{"formula": "Al3Sc thermal ALD recipe (dose 1: Sc(Me-amd)3, dose 2: Al(CH3)2Cl, dose 3: H2, substrate: Al/Sc-terminated Al3Sc(111))", "case": "doses: 10 Pa for 2 s then 100 Pa for 10 s then 100 Pa for 10 s, with 5 s purges, Me-amd: N,N'-dimethylacetamidinate", "xc": "a mean-field microkinetic model on optB88-vdW//rev-vdW-DF2 (worse than guessing on published processes)", "remark": "this model missed its lab check; the precursor already loosens a ligand as it lands; the model has no sink for the precursor's carbon, so any that stays limits growth; saturation is unsure, as dense layers rebuild the surface; no growth of Al3Sc, with solid ScN favoured; that may be false, as this functional puts deposition too far uphill; the co-reactant alone keeps depositing its own metal", "net Al gain per ALD cycle at a substrate temperature of 300 °C [atoms/nm²]": -0.098, "net Sc gain per ALD cycle at a substrate temperature of 300 °C [atoms/nm²]": -0.033}
{"formula": "near-interfacial V_O defect with one Cl atom added, a-HfO2 on a-InGaZn4O7", "case": "distance from interface 1 into the amorphous HfO2: 0.2 Å", "xc": "hybrid DFT (HSE06)", "remark": "one site in one model", "total spin moment in charge state +1 [μB]": 0.00, "distance from the Cl atom to its nearest bonded neighbor, Zn, in the +1 charge state [angstrom]": 2.408, "IAO atomic charge of Cl for the defect in charge state +1 [e]": -0.33}
{"formula": "one Mg atom on free-standing graphene with a six-atom hole (one ring) whose 6 rim atoms each carry one F", "xc": "r2SCAN+rVV10", "remark": "not checked against measurements; a trap on the path costs more to leave", "through-sheet diffusion barrier from where the atom lands [eV]": 0.04}
{"formula": "reaction Al(iPr-amd)I* → Al(iPr-amd)* + I* on Al/Ni-terminated NiAl(110)", "case": "iPr-amd: N,N'-diisopropylacetamidinate", "xc": "harmonic transition-state theory on optB88-vdW//rev-vdW-DF2", "remark": "the same calculation in rev-vdW-DF2 missed its lab check on barriers; a bond is so stretched that an adsorbate may be little more than its pieces", "log10 of the forward rate constant in s⁻¹ at 200 °C": 11.0, "log10 of the forward rate constant in s⁻¹ at 300 °C": 11.2, "log10 of the forward rate constant in s⁻¹ at 400 °C": 11.3}
{"formula": "Ga–P bond cleavage in Ga(OH)2(H2O)-PH2 (a cluster model of GaP) by OH⁻ in aqueous solution", "case": "1 further explicit water, etchant at 1 mol/L, hydrolysis", "xc": "DLPNO-CCSD(T)/CBS//B3LYP-D4 plus ωB97M-V/SMD solvation", "remark": "this method missed its lab check; the metal has fewer neighbors than in many solids, so may react far more easily than its film; the metal may hold too few waters; with so few waters the separated reactants lie too high, so the etchant seems too reactive; ωB97M-V's barriers on metals are below measured ones", "Gibbs free energy barrier at 25 °C (largest rise from the reactants or any preceding minimum) [kJ mol⁻¹]": 105.3, "lg(k/s⁻¹) per bond from Eyring theory at 25 °C and c(etchant) = 1 mol/L": -5.7}
{"formula": "bare, unpassivated amorphous InGaZnO4", "case": "C atom (in CH3; bonded to 3 H, and to Ga of the surface) of reacted GaMe3 (split into C2H6Ga (on O) and CH3 (on Ga)), coverage 0.86 × 10¹⁴ cm⁻²", "xc": "PBEsol ΔSCF on r2SCAN+rVV10 geometries", "remark": "its lab check passed, but had no case like this; one small patch, and a learned potential made the glass; other products may be lower", "E_B(C 1s) (adsorbate-free surface E_vac = 0, calibrated to one experimental line) [eV]": 289.09}
{"formula": "a-SiO2 with a surface OH coverage of 4.1 per nm²", "case": "reaction O-H* + Mo(C6H6)2 → O-Mo(C6H6)(C6H6·H)* at a full inhibitor layer of (dimethylamino)trimethylsilane (bound by SiMe3(NMe2) + H* → SiC3H9* + C2H7N; 2.8 per nm²), 1.45 nm² supercell, gas pressure 10 Pa", "xc": "transition-state theory on optB88-vdW//r2SCAN+rVV10", "remark": "not checked against measurements; a spectator ligand has slipped on or left its metal; one patch of a glass that a learned potential made; the slab has a lower form; with estimated vibrations", "k_B T² d ln k/dT for the reaction from the adsorbed state at 250 °C [eV]": 3.25, "log10(k/s⁻¹) from the adsorbed state at 250 °C": -19.3, "log10 of the back-reaction rate constant in s⁻¹ at 250 °C": 2.3}
{"formula": "B at the (11-24)[1-100] symmetric tilt grain boundary in hcp Ru", "case": "interstitially segregated, 3.1 solute atoms per square nanometre", "xc": "LAK + Landauer transport", "remark": "the same calculation in r2SCAN missed its lab check on pure metals' clean boundaries; may not be converged", "ΔRA relative to the clean boundary [fΩ m²]": -0.051, "RA [fΩ m²]": 0.698, "mean electron reflectivity [%]": 55.2, "Landauer conductance per unit area [×10¹⁵ S/m²]": 0.7912}
{"formula": "baddeleyite-type HfO2", "case": "N-N pair (N_i–N_i), charge -1, spin 1/2, about Ci symmetry, nucleus: O with 3 Hf at 2.06 to 2.11 Å and 1 N at 2.34 Å, 2.34 Å from the atom with the most spin, mean of 2 alike", "xc": "r2SCAN on HSE06 geometries", "remark": "in a test radical the isotropic part was over 25% off the all-electron value", "isotropic ¹⁷O HFCC [MHz]": -7.71, "axial component of the ¹⁷O hyperfine tensor, (A∥ − A_iso)/2 [MHz]": -4.30}
{"formula": "wurtzite GaN", "sg": "#186", "case": "Ru interstitial (Ru_i), optimal growth conditions for doping, Ru at -0.79 eV on a chemical-potential scale where the pure element is 0", "xc": "r2SCAN with HSE06 band edges", "remark": "a lower state may be missing; the defect may not keep this charge in a larger cell; not checked against measurements", "formation energy at the VBM for charge state -2 [eV]": 16.51}
{"formula": "InN", "sg": "P63mc", "case": "O on N's site at the I1 stacking fault on (0001), charge +1", "xc": "HSE06 on r2SCAN geometries", "remark": "not checked against measurements", "dopant segregation energy at the site closest to the fault plane, taken from the side of the polar fault with the lower dopant energy, negative values meaning segregation is favored [eV]": 0.085, "minimum segregation energy over sites near the planar fault, for the side of the polar fault on which the defect has the lower energy, negative if bound to the fault [eV]": -0.004}
{"formula": "CH2CCH adsorbed on Ni/Si-terminated NiSi(010) (axes b < a < c)", "xc": "RPBE//rev-vdW-DF2", "remark": "the same calculation in rev-vdW-DF2 missed its lab check", "formation energy referenced to gas-phase CH4 and H2 [eV]": 3.56}